crystal & symmetry & system & method & result \\
\hline
YCuS2 & P3m1 & - & Boltzmann equation in PBEsol & average phonon thermal conductivity at 300 K from Boltzmann transport with the PBEsol functional 5.20 W/m·K \\
tetragonal KMgAs & P4/nmm & temperature: 300 & Boltzmann equation in PBEsol & average phonon thermal conductivity at 300 K from Boltzmann transport with the PBEsol functional 3.85 W/m·K; lowest directional κL at 300 K from the PBEsol phonon Boltzmann transport equation 1.61 W/m·K; PBEsol-BTE phonon thermal conductivity anisotropy factor (maximum/minimum) at T = 300 K 3.09; mean relative phonon linewidth at 300 K (BTE, PBEsol) 1.5 %; ratio of off-diagonal to total phonon thermal conductivity at 300 K in a PBEsol BTE calculation 2 % \\